{"compound": "GeZr3O8", "space_group": "C222, orthorhombic", "method": "MACE-MPA-0+D3(BJ) (machine-learned potential)", "bulk modulus [GPa]": 161}
{"compound": "MgCaB8", "space_group": "Pmn21, orthorhombic", "method": "PET-OMat-S (machine-learned potential)", "bulk modulus [GPa]": 149}
{"compound": "cubic perovskite MoBaO3", "method": "SevenNet-0 (machine-learned potential)", "bulk modulus [GPa]": 137}
{"compound": "SnBaTe2", "space_group": "R-3m, rhombohedral", "method": "DFT (PBEsol)", "bulk modulus [GPa]": 38}
{"compound": "In2NP", "space_group": "Pmc21, orthorhombic", "method": "PET-MAD-S 1.6 (machine-learned potential)", "bulk modulus [GPa]": 92}
{"compound": "Sn4CuAuNi2", "space_group": "P2/m, monoclinic", "method": "SevenNet-l3i5 (machine-learned potential)", "bulk modulus [GPa]": 89}
{"compound": "PdCo3", "space_group": "R-3m, rhombohedral", "method": "PET-OMat-S (machine-learned potential)", "bulk modulus [GPa]": 185}
{"compound": "SnAuNi2", "space_group": "Fm-3m, cubic", "method": "MACE-MPA-0 (machine-learned potential)", "bulk modulus [GPa]": 157}